TaNbN2 (Imm2), -3% biaxial strain in the (001) plane / vdW-DF2 / strain energy 49.63 meV atom⁻¹ / ⟨σ∥⟩ (tension positive) -24.08 GPa